Al(CH<sub>3</sub>)F<sub>2</sub>* on Mo(111)
functional: r²SCAN+rVV10//rev-vdW-DF2
remark: the same calculation in rev-vdW-DF2 missed its lab check on binding energies
harmonic Gibbs free energy of adsorption at 10 Pa and 200 °C: -2.22 eV
harmonic Gibbs free energy of adsorption at 10 Pa and 300 °C: -1.94 eV
harmonic Gibbs free energy of adsorption at 10 Pa and 400 °C: -1.66 eV

Al(N(CH3)2)2Cp adsorbed on Al/Ir-terminated IrAl(110)
functional: rev-vdW-DF2
remark: this method missed its lab check on binding energies
harmonic Gibbs free energy of adsorption at 10 Pa and 200 °C: -1.92 eV
harmonic Gibbs free energy of adsorption at 10 Pa and 300 °C: -1.56 eV
harmonic Gibbs free energy of adsorption at 10 Pa and 400 °C: -1.21 eV

cyclo[CH2CH2CH2CHCH] adsorbed on Al-terminated Al3Ti(110)
functional: r²SCAN+rVV10//rev-vdW-DF2
remark: the same calculation in rev-vdW-DF2 missed its lab check on binding energies
harmonic Gibbs free energy of adsorption at 10 Pa and 200 °C: 0.64 eV
harmonic Gibbs free energy of adsorption at 10 Pa and 300 °C: 0.87 eV
harmonic Gibbs free energy of adsorption at 10 Pa and 400 °C: 1.10 eV

Ir(EtCp)(chd) adsorbed on Ir(111), chd: 1,3-cyclohexadiene
functional: rev-vdW-DF2
remark: this method missed its lab check on binding energies
harmonic Gibbs free energy of adsorption at 10 Pa and 200 °C: 0.13 eV
harmonic Gibbs free energy of adsorption at 10 Pa and 300 °C: 0.43 eV
harmonic Gibbs free energy of adsorption at 10 Pa and 400 °C: 0.73 eV

MeCpH adsorbed on Rh(111), MeCpH: 1-methylcyclopentadiene
functional: rev-vdW-DF2
remark: this method missed its lab check on binding energies
harmonic Gibbs free energy of adsorption at 10 Pa and 200 °C: -0.97 eV
harmonic Gibbs free energy of adsorption at 10 Pa and 300 °C: -0.68 eV
harmonic Gibbs free energy of adsorption at 10 Pa and 400 °C: -0.39 eV

adsorbed SiCl<sub>3</sub>I on the Si-terminated (011) facet of PtSi (axes chosen so that b < a < c)
functional: optB88-vdW//rev-vdW-DF2
remark: the same calculation in rev-vdW-DF2 missed its lab check on binding energies
harmonic Gibbs free energy of adsorption at 10 Pa and 200 °C: 0.68 eV
harmonic Gibbs free energy of adsorption at 10 Pa and 300 °C: 0.93 eV
harmonic Gibbs free energy of adsorption at 10 Pa and 400 °C: 1.18 eV

surface-bound CH<sub>3</sub> on silicon-terminated Mo<sub>5</sub>Si<sub>3</sub>(110)
functional: optB88-vdW//rev-vdW-DF2
remark: the same calculation in rev-vdW-DF2 missed its lab check on binding energies
harmonic Gibbs free energy of adsorption at 10 Pa and 200 °C: -1.03 eV
harmonic Gibbs free energy of adsorption at 10 Pa and 300 °C: -0.78 eV
harmonic Gibbs free energy of adsorption at 10 Pa and 400 °C: -0.53 eV

Hacac adsorbed on Si-terminated MnP-type RhSi(011) (axes b < a < c), Hacac: acetylacetone (enol)
functional: optB88-vdW//rev-vdW-DF2
remark: the same calculation in rev-vdW-DF2 missed its lab check on binding energies
harmonic Gibbs free energy of adsorption at 10 Pa and 200 °C: -0.13 eV
harmonic Gibbs free energy of adsorption at 10 Pa and 300 °C: 0.16 eV
harmonic Gibbs free energy of adsorption at 10 Pa and 400 °C: 0.45 eV